We ran GGA-PBE on Ca3PbF8 (space group Cmmm) and found that its E_form is -3.5 eV atom⁻¹. We ran GGA-PBE on Mn2Fe3Pt4Ni3 (space group Amm2) and found that its maximum first-shell bond length around platinum is 2.746 angstrom. When CuBiH4 (space group Cmmm) (external pressure of 2 GPa) is calculated with GGA-PBE, the electronic DOS g(EF) is 0.199 states/eV per atom. We ran GGA-PBEsol on MnFe2PdB2 (space group Cmm2) ((100) biaxial strain, ε = +2%) (remark: doubtful) and found that its strain energy per atom is 10.10 meV atom⁻¹. We ran GGA-PBEsol on GaBi (space group F-43m) (lattice parameters set to GaSb values) and found that its mean NN distance is 2.646 angstrom and its average Bi-site bond length (4 nearest neighbors) is 2.646 angstrom. When InScO3 (space group P3m1) is calculated with GGA-PBEsol, the E_form is -2.5 eV atom⁻¹. We ran PBEsol+D3(BJ) on GaAl2N3 (space group P6_3mc) (remark: doubtful: it includes the strain energy of another functional's geometry) and found that its E_form is -1.2 eV atom⁻¹. We ran GGA-PBE on Ni4SnBi12 (space group Im-3) and found that its E_form is 0.0 eV atom⁻¹. We ran GGA-PBEsol on hexagonal Rb3Sb (space group P6_3/mmc) (uniaxially strained by -4.5% along [1-100]) and found that its cell volume per atom is 47 A^3/atom. We ran LDA on Sr2PbZrO6 (space group Fm-3m) and found that its electron effective mass m* is 0.38 mₑ. We ran PET-MAD-S 1.6+D3(BJ) (machine-learned potential) on PtS2 (space group P-3m1) ((0001) biaxial strain, ε = +1%) (remark: doubtful: it relaxed to a cell whose proportions differ from the given one's by over 8%) and found that its strain energy per atom is 2.081 meV atom⁻¹ and its half-trace of the in-plane stress tensor (compression negative) is 1.830 GPa. When MnFe2Pt4Ni5 (space group Pmmm) is calculated with LAK, the calculated band gap Eg is 0.0 eV. When Hf2TiMoN4 (space group R3m) is calculated with GGA-PBE, the calculated band gap Eg is 0.0 eV. We ran HSE06@PBE on Ba3AsPO8 (space group R3m) and found that its calculated direct band gap is 6.615 eV. When HYO2 (space group Pnma) is calculated with rSCAN, the cell volume per atom is 12 A^3/atom. We ran GGA-PBE on HfCoAs (space group Pnma) and found that its E_form is -0.8 eV atom⁻¹.